Computed values

At the HSE06+D3(BJ) level, triclinic C12H10CuN12 (space group P-1) shows a directional harmonic mean hole mass ⟨1/m_h*⟩⁻¹ of 3.347 m₀ and a largest local spin magnetic moment μ_spin of 0.748 Bohr magnetons. At the DFT-LDA level, Ca3CoO (space group Pm-3m) shows a DOS near E_F (about ±0.2 eV) of 1.270 states/eV per atom, a spin polarization near the Fermi level of -61.41 % and a largest local spin magnetic moment μ_spin of 1.153 Bohr magnetons. At the TASK level, Mo2Se3Te (space group P-6m2) shows an average electron effective mass of 0.71 m₀. At the GW (G₀W₀@HSE06) level, AgAuCdSiS4 (space group I-4) shows a calculated E_g (direct) of 1.900 eV.